Simulation summary

La2GeTiO6 [R-3] by MS0 -> volume 13 Å³/atom
Ba3Cd3SbAs2H3 [#146] by PBEsol+D3(BJ) -> volume 22 Å³/atom
ScAuGe [#216] by GW (G0W0 from HSE06) -> calculated smallest direct gap 1.212 eV
Nb3AlCN [P-3m1] by DFT-r2SCAN -> density 6.916 g/cm³, mean distance to the nearest neighbour 2.301 Å, lattice constant a 3.099 Å, lattice constant c 19.16 Å, mean distance from the Nb site to its first shell of neighbours 2.195 Å
NaO2Cl [C2/c], -0.5% uniaxial strain along [001] by r²SCAN+D3(BJ) -> energy relative to the unstrained cell 0.066 meV/atom, uniaxial stress, positive in tension -0.284 GPa
W3Rh5 [#38], at 1.5 GPa by v2-sregTM -> density of states within about 0.2 eV of the Fermi level 0.796 states/eV per atom
Sr2PdPtBi2 [#7] by r²SCAN+D3(BJ)-ATM -> volume 28 Å³/atom
HgCd3S2Se2 [#160] by WC -> volume 21 Å³/atom
YCrF6 [R-3], -4.5% biaxial strain in the (0001) plane, other dimensions held by PBE0 -> magnetic moment 0.4 μB/atom
FePt4 [#12] by DFT-PBEsol -> volume 14 Å³/atom
CaCu4As2 [#166], sheared by +6.75% between the [0001] and [1-100] axes by DFT-PBEsol (remark: without LO-TO splitting) -> highest zone-center phonon 243 cm-1
AlGa3P2AsSb [#25] by PBEsol+D3(BJ)-ATM+SOC (remark: doubtful) -> electron effective mass 0.16 m_e
Ca4Mg2SSe5 [#12] by DFT (LDA) -> formation energy -1.8 eV/atom
MnCoNi4 [#25] by MEAM (force field) -> highest zone-centre vibration of the computed cell 310.1 cm⁻¹
Ta2CrRu [#123] by DFT-HSE06 (remark: without LO-TO splitting) -> highest zone-center phonon 319 cm-1
MgCd2HgSeTe3 [#8] by evGW@r²SCAN -> calculated smallest direct gap 1.454 eV
Ga3Al3P4Bi2 [Pmm2], on the lattice of Ga3Al3P4Sb2 by AM05 -> calculated band gap 0.3 eV
Au2Ag2In3Sn5 [#42] by DFT (LDA) -> density of states within about 0.4 eV of the Fermi level 0.401 states/eV per atom
BaAg2SiSe4 [I222] by PBEsol+D3 (remark: doubtful: the gap is so narrow that the bands may be inverted) -> electron effective mass 0.17 m_e
BaAgAl3 [I4mm] by DFT-PBEsol -> bulk modulus 60 GPa
NaLiO [F-43m] by DFT-HSE06 -> calculated smallest direct gap 4.642 eV
Ba3Ca4O7 [#71] by DFT-r2SCAN -> density 4.720 g/cm³, mean distance to the nearest neighbour 2.468 Å, lattice constant a 3.616 Å, lattice constant b 5.184 Å, lattice constant c 25.69 Å, mean distance from the Ca site to its 6 nearest neighbours 2.545 Å
Hf2Mn3Ga [#166], -0.5% biaxial strain parallel to (0001) by DFT-HSE06 -> calculated band gap 0.0 eV
calcium peroxide [#63] by HISS -> calculated band gap 5.6 eV